cubic Be4SeO7 (space group F-43m, No. 216)
functional: r²SCAN
density: 3.73 g/cm³
energy above competing phases: 105 meV/atom
cohesive energy: 5.23 eV/atom

tetragonal Ba2FeWO6 (space group I4/mmm, No. 139)
functional: r²SCAN+U
density: 7.43 g/cm³
energy above competing phases: -37 meV/atom

tetragonal Al4CON2 (space group I-42m, No. 121)
functional: r²SCAN
density: 3.16 g/cm³
energy above competing phases: 73 meV/atom
cohesive energy: 5.80 eV/atom

orthorhombic In(TeO3)Br (space group Pmn2_1, No. 31)
functional: r²SCAN
density: 4.67 g/cm³
energy above competing phases: 12 meV/atom
cohesive energy: 3.72 eV/atom

NiPtO3 (space group R-3)
functional: r²SCAN
density: 9.55 g/cm³
energy above competing phases: 20 meV/atom
cohesive energy: 4.61 eV/atom

Bi2AsTe2SI3 (space group P3m1)
functional: rev-vdW-DF2
density: 6.26 g/cm³
energy above competing phases: 26 meV/atom

trigonal BaSrSnS3 (space group P3m1, No. 156)
functional: r²SCAN+rVV10
density: 4.32 g/cm³
energy above competing phases: 106 meV/atom
cohesive energy: 4.55 eV/atom

tetragonal SrCuF4 (space group I4/mcm, No. 140)
functional: r²SCAN+U
density: 4.45 g/cm³
energy above competing phases: -9 meV/atom